Simulation summary

1. 3R-MoS2 (R3m), electrons: r2SCAN with spin–orbit coupling (remark: The undoped crystal's own electrons and holes change the coefficient by 10 μV/K or more up to 10¹⁸ per cm³ at 900 K, and the second set's often at heavier doping and lower temperature too. Those values hang on the gap, and on giving electrons and holes the same relaxation time. r2SCAN usually makes a gap too narrow. HSE06 gives these bands a gap of 1.41 eV) thermopower at 600 K for a doping level of 1e+18 cm⁻³ -731 uV/K, thermopower at 600 K for a doping level of 1e+19 cm⁻³ -533 uV/K, thermopower at 600 K for a doping level of 1e+20 cm⁻³ -336 uV/K, thermopower at 600 K for a doping level of 1e+21 cm⁻³ -151 uV/K
2. Mg2Sn2AsP3 (C2), holes: HSE06 with spin–orbit coupling thermopower at 600 K for a doping level of 1e+18 cm⁻³ 623 uV/K, thermopower at 600 K for a doping level of 1e+19 cm⁻³ 427 uV/K, thermopower at 600 K for a doping level of 1e+20 cm⁻³ 246 uV/K, thermopower at 600 K for a doping level of 1e+21 cm⁻³ 108 uV/K
3. Ba2TeSe (Pmmn), holes: r2SCAN with spin–orbit coupling thermopower at 600 K for a doping level of 1e+18 cm⁻³ 613 uV/K, thermopower at 600 K for a doping level of 1e+19 cm⁻³ 417 uV/K, thermopower at 600 K for a doping level of 1e+20 cm⁻³ 236 uV/K, thermopower at 600 K for a doping level of 1e+21 cm⁻³ 94 uV/K
4. Lu3ScO6 (R-3), electrons: HSE06 with spin–orbit coupling thermopower at 600 K for a doping level of 1e+18 cm⁻³ -481 uV/K, thermopower at 600 K for a doping level of 1e+19 cm⁻³ -286 uV/K, thermopower at 600 K for a doping level of 1e+20 cm⁻³ -116 uV/K
5. Pt3Bi2Se2 (I2_13), holes: r2SCAN with spin–orbit coupling (remark: The undoped crystal's own electrons and holes change the coefficient by 10 μV/K or more up to 10²¹ per cm³ at 300 K, up to 10²¹ at 600 K and up to 10²¹ at 900 K, and the second set's often at heavier doping and lower temperature too. Those values, of which some even have their sign reversed, hang on the overlap, and on giving electrons and holes the same relaxation time. r2SCAN can close a real gap. HSE06 gives these bands no gap) thermopower at 600 K for a doping level of 1e+18 cm⁻³ -11 uV/K, thermopower at 600 K for a doping level of 1e+19 cm⁻³ -11 uV/K, thermopower at 600 K for a doping level of 1e+20 cm⁻³ -11 uV/K, thermopower at 600 K for a doping level of 1e+21 cm⁻³ -14 uV/K
6. La2ScRhO6 (P2_1/c), electrons: HSE06 with spin–orbit coupling thermopower at 600 K for a doping level of 1e+18 cm⁻³ -734 uV/K, thermopower at 600 K for a doping level of 1e+19 cm⁻³ -536 uV/K, thermopower at 600 K for a doping level of 1e+20 cm⁻³ -341 uV/K, thermopower at 600 K for a doping level of 1e+21 cm⁻³ -158 uV/K
7. Sb2Te2Se (R3m), holes: r2SCAN with spin–orbit coupling (remark: The undoped crystal's own electrons and holes change the coefficient by 10 μV/K or more up to 10¹⁸ per cm³ at 300 K, up to 10¹⁹ at 600 K and up to 10²⁰ at 900 K, and the second set's often at heavier doping and lower temperature too. Those values hang on the gap, and on giving electrons and holes the same relaxation time. r2SCAN usually makes a gap too narrow. HSE06 gives these bands a gap of 0.28 eV) thermopower at 600 K for a doping level of 1e+18 cm⁻³ 72 uV/K, thermopower at 600 K for a doping level of 1e+19 cm⁻³ 286 uV/K, thermopower at 600 K for a doping level of 1e+20 cm⁻³ 206 uV/K, thermopower at 600 K for a doping level of 1e+21 cm⁻³ 71 uV/K
8. Sr3As4 (Fdd2), holes: r2SCAN with spin–orbit coupling (remark: The undoped crystal's own electrons and holes change the coefficient by 10 μV/K or more up to 10¹⁸ per cm³ at 600 K and up to 10¹⁹ at 900 K, and the second set's often at heavier doping and lower temperature too. Those values, of which some even have their sign reversed, hang on the gap, and on giving electrons and holes the same relaxation time. r2SCAN usually makes a gap too narrow. HSE06 gives these bands a gap of 1.12 eV) thermopower at 600 K for a doping level of 1e+18 cm⁻³ 684 uV/K, thermopower at 600 K for a doping level of 1e+19 cm⁻³ 499 uV/K, thermopower at 600 K for a doping level of 1e+20 cm⁻³ 302 uV/K, thermopower at 600 K for a doping level of 1e+21 cm⁻³ 121 uV/K
9. CdZnSeS (R3m), electrons: HSE06 with spin–orbit coupling thermopower at 600 K for a doping level of 1e+18 cm⁻³ -348 uV/K, thermopower at 600 K for a doping level of 1e+19 cm⁻³ -165 uV/K, thermopower at 600 K for a doping level of 1e+20 cm⁻³ -51 uV/K
10. Ba3ZrSn2O9 (P-3m1), holes: r2SCAN with spin–orbit coupling thermopower at 600 K for a doping level of 1e+18 cm⁻³ 803 uV/K, thermopower at 600 K for a doping level of 1e+19 cm⁻³ 605 uV/K, thermopower at 600 K for a doping level of 1e+20 cm⁻³ 406 uV/K, thermopower at 600 K for a doping level of 1e+21 cm⁻³ 209 uV/K
11. Ba(BrO3)2 (C2/c), holes: HSE06 with spin–orbit coupling thermopower at 600 K for a doping level of 1e+18 cm⁻³ 804 uV/K, thermopower at 600 K for a doping level of 1e+19 cm⁻³ 606 uV/K, thermopower at 600 K for a doping level of 1e+20 cm⁻³ 407 uV/K, thermopower at 600 K for a doping level of 1e+21 cm⁻³ 209 uV/K
12. AuGaO2 (R-3m), electrons: r2SCAN with spin–orbit coupling (remark: The undoped crystal's own electrons and holes change the coefficient by 10 μV/K or more up to 10¹⁸ per cm³ at 300 K, up to 10¹⁹ at 600 K and up to 10²⁰ at 900 K, and the second set's often at heavier doping and lower temperature too. Those values, of which some even have their sign reversed, hang on the gap, and on giving electrons and holes the same relaxation time. r2SCAN usually makes a gap too narrow. HSE06 gives these bands a gap of 0.94 eV) thermopower at 600 K for a doping level of 1e+18 cm⁻³ 52 uV/K, thermopower at 600 K for a doping level of 1e+19 cm⁻³ -57 uV/K, thermopower at 600 K for a doping level of 1e+20 cm⁻³ -112 uV/K
13. zinc-blende GaAs (F-43m), electrons: HSE06 with spin–orbit coupling thermopower at 600 K for a doping level of 1e+18 cm⁻³ -252 uV/K, thermopower at 600 K for a doping level of 1e+19 cm⁻³ -128 uV/K, thermopower at 600 K for a doping level of 1e+20 cm⁻³ -130 uV/K
14. WSiO5 (C2/c), holes: r2SCAN with spin–orbit coupling thermopower at 600 K for a doping level of 1e+18 cm⁻³ 786 uV/K, thermopower at 600 K for a doping level of 1e+19 cm⁻³ 588 uV/K, thermopower at 600 K for a doping level of 1e+20 cm⁻³ 390 uV/K, thermopower at 600 K for a doping level of 1e+21 cm⁻³ 194 uV/K
15. cadmium pyrotantalate (Cd2Ta2O7) (Fd-3m), holes: HSE06 with spin–orbit coupling thermopower at 600 K for a doping level of 1e+18 cm⁻³ 814 uV/K, thermopower at 600 K for a doping level of 1e+19 cm⁻³ 616 uV/K, thermopower at 600 K for a doping level of 1e+20 cm⁻³ 417 uV/K, thermopower at 600 K for a doping level of 1e+21 cm⁻³ 217 uV/K
16. PtP2O6F2 (P-3), holes: r2SCAN with spin–orbit coupling (remark: The holes are so heavy that they may hop rather than move in bands, which the calculation assumes) thermopower at 600 K for a doping level of 1e+18 cm⁻³ 875 uV/K, thermopower at 600 K for a doping level of 1e+19 cm⁻³ 677 uV/K, thermopower at 600 K for a doping level of 1e+20 cm⁻³ 478 uV/K, thermopower at 600 K for a doping level of 1e+21 cm⁻³ 278 uV/K